DFT results

[ωB97M-V//ωB97X-D3(BJ)] gas-phase dissociative ionization e⁻ + SiMe2F2 → SiMe2F + F⁺ + 2 e⁻ (remark: not checked against measurements): thermochemical threshold energy at 0 K = 24.48 eV
[DFT-HSE06] regular Si-Si bond with added 2 F near the interface of SiO2 on Si(001), depth in a-SiO2 = 0.2 Å, relative to interface 2 (remark: one site in one model; not checked against measurements): binding energy (positive if bound) relative to 2 separate atoms of interstitial F 7.0 Å into the Si (Fermi level at the VBM of Si) = 2.49 eV, binding energy (positive if bound) relative to 2 separate atoms of interstitial F 7.0 Å into the Si (Fermi level at mid-gap of Si) = 3.62 eV, binding energy (positive if bound) relative to 2 separate atoms of interstitial F 7.0 Å into the Si (Fermi level at the CBM of Si) = 3.60 eV
[DFT (LDA)] rutile TiO2 with 1 Ti replaced by Dy and 1 by Ta in a supercell of 8 formula units, Cm symmetry, lowest in energy of the configurations tested, zero-stress cell, axes as in ideal rutile (a ≤ b), single domain at constant strain and 0 K (remark: the same calculation in r2SCAN+rVV10 missed its lab check; the cell is polar, so this may be a frozen ferroelectric's response; its symmetry isn't settled; undoped rutile TiO2 comes out much too soft): mean static permittivity = 114, static permittivity along a = 121, static permittivity along b = 121, static permittivity along c = 98.2
[HSE06 ΔSCF on r²SCAN+rVV10 geometries] OH-terminated amorphous HfO2 (6.7 OH nm⁻²), N atom (bonded to 3 H, and to Hf of the surface) of intact adsorbed NH3, 0.84 nm⁻² coverage (remark: not checked against measurements; one small patch, and a learned potential made the glass): core-level N 1s binding-energy shift (relative to N bonded to 3 H in gaseous NH3) = -0.29 eV
[r²SCAN+rVV10//rev-vdW-DF2] O atom adsorbed on the Si-terminated (112) surface of tetragonal MoSi2 (remark: the same calculation in rev-vdW-DF2 missed its lab check): formation energy (against H2O(g) and H2(g)) = -0.90 eV
[rev-vdW-DF2 on r²SCAN+rVV10 geometries] amorphous SiOC (9 at.% C, no H, modeled as Si42C10O64), one HF molecule, single-cell bottleneck in a ring containing 13 silicon, 1 carbon and 12 oxygen atoms, center-to-nearest-atom distance 2.87 Å in the pristine glass, closest approach 2.29 Å between H and O (remark: not checked against measurements; the glass is a bond-switching model; for the intact gas, which may also react with the glass; a lower path may be missing): barrier to permeation (highest point of the easiest path through the glass, relative to the free gas) = -0.19 eV, barrier to diffusion (highest point of the easiest path through the glass, relative to the lowest site) = 0.29 eV
[rev-vdW-DF2 on r²SCAN+rVV10 geometries] a-SiC:H (42 at.% H, Si40C44H60), one Ne atom, at the diffusion-path bottleneck for a single cell, surrounding ring of 11 Si and 11 C, nearest atom of the undisturbed glass 1.62 Å from the centre, closest gas–glass pair Ne–H at 2.01 Å (remark: not checked against measurements; the glass is a bond-switching model): barrier to permeation (highest point of the easiest path through the glass, relative to the free gas) = 1.02 eV, barrier to diffusion (highest point of the easiest path through the glass, relative to the lowest site) = 1.06 eV
[PBEsol ΔSCF on r²SCAN+rVV10 geometries] uncovered (110) face of tantalum, C atom (in C2H5O; bonded to 3 H and C) of reacted EtOH (split into C2H5O (on Ta) and H (on Ta)), 0.81 nm⁻² coverage (remark: other products may be lower): core-level C 1s binding energy (from the Fermi level, calibrated to one measured line) = 284.91 eV
[ωB97M-V//ωB97X-D3(BJ)] gas-phase dissociative electron attachment e⁻ + ZnEt2(AsH3) → ZnEt(AsH3) + C2H5⁻ (remark: not checked against measurements): thermochemical threshold energy at 0 K = 3.11 eV
[harmonic transition-state theory on RPBE//rev-vdW-DF2] surface reaction CH3C_ads → CH2C_ads + H_ads on CoSi(100), Co/Si termination: log10 of the forward rate constant in s⁻¹ (200 °C) = 4.6, log10 of the forward rate constant in s⁻¹ (300 °C) = 5.9, log10 of the forward rate constant in s⁻¹ (400 °C) = 6.9, log10 of the backward rate constant in s⁻¹ (300 °C, per site at unit coverages) = 9.1
[r²SCAN+rVV10] HCOOH on bare CoSi2(111) terminated by a Si-Co-Si trilayer, coverage 0.91 per nm², reacted: split into OH (on Si) and CHO (on Co and Si), 1 C-O bond opened (remark: not checked against measurements; other products may be lower): reactive adsorption energy from the gas (negative if exothermic) = -1.87 eV
[r²SCAN-D4//ωB97X-D3(BJ)] the gas-phase reaction RuO4 + SiF(OSiH3)3 → RuO3(OSi(OSiH3)3)F, second reactant: a molecular model of a fluoride; surface modeled: silica (remark: not checked against measurements; the saddle lies below the product; a lower saddle may exist): activation enthalpy at 298 K (from separated reactants, singlet path) = 116.7 kJ/mol
[r²SCAN+rVV10] polar Pca2₁ Hf0.5Zr0.5O2 with cation-site V and anion-site N fractions of 6.25% and 3.12% respectively, σ = 0, Hf15Zr15V2O62N2 SQS (one configuration), lowest path found for P reversal of 32 f.u., no constraint on the path (remark: not checked against measurements): switching barrier = 48.0 meV per formula unit
[ωB97M-V//r²SCAN+rVV10] amorphous Si3N4 with 4.3 NH2 and 4.3 NH per 100 Å² of surface, reaction [CHO2]* + HfCl4 → Cl* + [CHO2]HfCl3 at a full inhibitor layer of HCOOH (bound by HCOOH + NH2* → CHO2* + NH3; 4.3 per nm²), less one molecule per cell,, 1.16 nm² surface unit cell (remark: not checked against measurements; an unconfirmed saddle; its edge-sharing tetrahedra may be unusually reactive; one patch of a glass that a learned potential made; the slab has a lower form): transition-state energy (relative to the separated reactants) = -0.43 eV, activation barrier (from the adsorbed state) = 1.24 eV
[r²SCAN+rVV10] wurtzite Al0.67Sc0.33N with 4.17% of the anions replaced by As, 0 GPa, Al32Sc16N46As2 quasirandom supercell, single configuration: effective coordination number of Al = 3.8, mean bond length of Al = 1.910 Å, effective coordination number of Sc = 3.9, mean bond length of Sc = 2.096 Å, effective coordination number of N = 3.8, mean bond length of N = 1.949 Å
[DFT-r2SCAN] zinc blende AlN with Ga on 66.7% of the cation sites, stress-free, one quasi-random Ga32Al16N48 cell: lattice constant a = 4.455 Å
[DFT-HSE06] oxygen vacancy near the HfO2/Si(001) interface, depth 4.2 Å in a-HfO2 from interface 2, the lower face of Si(001), with 3 Hf nearest neighbours (remark: one site in one model; a metastable level; this method missed its lab check): transition level above valence band of Si (+1/0) = 0.95 eV, transition level below conduction band of Si (+1/0) = 0.18 eV, transition level above valence band of amorphous HfO2 (+1/0) = 3.67 eV, transition level below conduction band of amorphous HfO2 (+1/0) = 1.88 eV
[ωB97M-V//r²SCAN+rVV10 with a CCSD(T) cluster correction] Si(100)-(2×1), with one H on each dimer atom, etch step (*Si)2(*SiH)SiH + HBr(g) → (*Si)2(*SiH)SiBr + H2(g) (HBr replacing H), 1.18 nm² cell (remark: r2SCAN+rVV10 missed its lab check on barriers): activation barrier (from the adsorbed state) = 1.36 eV, transition-state energy (relative to the separated reactants) = 1.17 eV, reverse barrier (from the adsorbed products) = 2.09 eV, overall barrier (largest rise from any state to a later one, desorption included) = 1.36 eV
[DFT-r2SCAN] hydrogen interstitial (H_i) in amorphous Ga-Zn oxide with Ga:Zn = 1:5, charge -1, hydroxyl O bonded to Zn at 2.02, 2.06 and 2.07 Å, next O at 1.5 Å from H (remark: a learned potential made the glass; this method's wavenumbers just missed their lab check): harmonic O-H stretch wavenumber = 2679 cm-1, O-H bond length = 1.017 Å, Bader charge of H = 0.64 e
[DFT-r2SCAN] amorphous In-Ga-O with In:Ga = 1:1, 108 O atoms, quenched structure 3, no defects (remark: such values missed their lab check; a learned potential made the glass): mean size of the quadrupole coupling C_Q of ¹⁷O (over all) = 4.19 MHz, mean size of the quadrupole coupling C_Q of ¹⁷O (over the 73 bonded to 3 metals) = 5.01 MHz, mean size of the quadrupole coupling C_Q of ¹⁷O (over the 34 bonded to 4 metals) = 2.49 MHz
[DD-RSH-CAM] wurtzite cadmium selenide in P6_3mc, H_i defect: distance from the H atom to its nearest neighbour, Se (charge +1) = 1.46 Å, distance from the H atom to its nearest neighbour, Cd (charge -1) = 2.00 Å
[ωB97M-V//ωB97X-D3(BJ)] gaseous Zn(NEt2), name: (diethylamido)zinc: Zn 4s share of the extra electron's orbital in the relaxed anion = 66 %, N 2p share of the extra electron's orbital in the relaxed anion = 13 %, N 2s share of the extra electron's orbital in the relaxed anion = 6 %, share of the extra electron's orbital in the relaxed anion that lies outside the free atoms' occupied shells = 11 %, root-mean-square radius of the extra electron's orbital in the relaxed anion = 2.1 Å
[DFT-r2SCAN] Ti_Hf in the TiN(111)/m-HfO2(001)/TiN(111) stack, 2.8 Å from the electrode's outermost atomic layer at interface 1, bonded to 6 O, 6.3×10¹³ cm⁻² (remark: one site in one model; not checked against measurements): formation energy at the electrode's Fermi level (against hcp Ti and hcp Hf) = 0.73 eV
[DFT-r2SCAN] O-deficient, Al-doped monoclinic ZrO2 (P21/c), 6.25% of cation sites holding Al and 1.56% of O sites empty for charge neutrality, epitaxial constraint: polar phase (001), biaxial strain -2%, orientation of lowest energy for this phase, 1 SQS, Zr30Al2O63 (remark: not checked against measurements): shortest edge of the pseudocubic cell = 4.953 Å, middle edge of the pseudocubic cell = 5.171 Å, longest edge of the pseudocubic cell = 5.391 Å